Simulation summary

[phonons alone in r2SCAN, at 300 K] ScPd3H (Pm-3m): electronic mean free path ℓ at T = 300 K calculated with r²SCAN = 21.9 nm
[phonons alone in r2SCAN, at 300 K] YRhGeH2 (P6_3/mmc): electronic mean free path ℓ at T = 300 K calculated with r²SCAN = 3.4 nm
[phonons alone in r2SCAN, at 300 K] LaCuSi (P6_3/mmc): electronic mean free path ℓ at T = 300 K calculated with r²SCAN = 9.2 nm
[phonons alone in r2SCAN, at 300 K] Ti6H (P-31m): electronic mean free path ℓ at T = 300 K calculated with r²SCAN = 1.2 nm
[phonons alone in r2SCAN, at 300 K] AuIn (P6_3/mmc): electronic mean free path ℓ at T = 300 K calculated with r²SCAN = 9.2 nm
[phonons alone in r2SCAN, at 300 K] Sr2Mg3Cd (R-3m): electronic mean free path ℓ at T = 300 K calculated with r²SCAN = 7.9 nm
[phonons alone in r2SCAN, at 300 K] Mg3Ti2B10 (P6/mmm): electronic mean free path ℓ at T = 300 K calculated with r²SCAN = 27.5 nm
[phonons alone in r2SCAN, at 300 K] LaPtSi3 (I4mm): electronic mean free path ℓ at T = 300 K calculated with r²SCAN = 9.5 nm
[phonons alone in r2SCAN, at 300 K] Lu2InH2 (I4/mmm): electronic mean free path ℓ at T = 300 K calculated with r²SCAN = 9.8 nm
[phonons alone in r2SCAN, at 300 K] Th2B3C2 (Cmmm): electronic mean free path ℓ at T = 300 K calculated with r²SCAN = 8.7 nm
[phonons alone in r2SCAN, at 300 K] ThIn3 (Pm-3m): electronic mean free path ℓ at T = 300 K calculated with r²SCAN = 12.5 nm
[phonons alone in r2SCAN, at 300 K] famatinite-type Cu3SbSe4: electronic mean free path ℓ at T = 300 K calculated with r²SCAN = 8.2 nm